DFT results

According to MACE-MPA-0 (machine-learned potential), GaLiNiSr (R3m) has a bulk modulus of 39 GPa.
According to PET-MAD-S 1.6 (machine-learned potential), CaHe2ZrF6 (Fm-3m) has a bulk modulus of 53 GPa.
According to SevenNet-l3i5 (machine-learned potential), ZrNiSi (Imma) has a bulk modulus of 157 GPa.
According to PET-MAD-S 1.6 (machine-learned potential), Cs2SrSnTe4 (I-42m) has a bulk modulus of 15 GPa.
According to EAM (force field), Ag8CuCo (Cmmm) (remark: not the ground state) has a bulk modulus of 112 GPa.
According to DFT (PBEsol), Ti2V3Pd (R-3m) has a bulk modulus of 177 GPa.
According to PET-MAD-S 1.6 (machine-learned potential), LaLuP2 (P4/mmm) has a bulk modulus of 85 GPa.
According to DFT (PBEsol), Ga2ZnAu3 (P4/mmm) has a bulk modulus of 117 GPa.
At the DFT (PBEsol) level, Ti2CB (P-3m1) shows a bulk modulus of 221 GPa.
According to DFT-LDA, ZnCaBr2 (R-3m) (remark: doubtful: it relaxed to a cell whose proportions differ from the given one's by over 8%) has a bulk modulus of 13 GPa.
According to DFT (PBEsol), Re2CoSn3 (Cmmm) has a bulk modulus of 165 GPa.
According to MACE-MPA-0 (machine-learned potential), Ga4SbPBi2 (I-4) has a bulk modulus of 51 GPa.
According to DFT (PBEsol), Na2AuH5 (I4mm) has a bulk modulus of 21 GPa.
At the SevenNet-l3i5 (machine-learned potential) level, Li2RbCsS2 (P4mm) shows a bulk modulus of 20 GPa.
According to optB88-vdW, BiCa2Cl (R-3m) has a bulk modulus of 28 GPa.
At the DFT (PBEsol) level, ZrCs2Br3Cl3 (P1) shows a bulk modulus of 11 GPa.